Within HSE, β-FeSO₄(100) (a half layer of Fe termination above 3 O, from the bulk band edges) is found to have an ionization potential of 6.38 eV.
Within r²SCAN, the (121) surface plane of vysotskite (PdS) (S termination above S and Pd, from the bulk band edges) is found to have an ionization potential of 5.89 eV.
Cl1 Cu1 Hg1 S1(011) in Pmma, orthorhombic (Cl termination above HgS₂, from the bulk band edges) was studied in r2SCAN+rVV10, where its ionization potential equals 5.30 eV.
Within r²SCAN, diopside-type CaMgGe₂O₆(110) (O termination above Ca, from the bulk band edges) is found to have an ionization potential of 6.51 eV.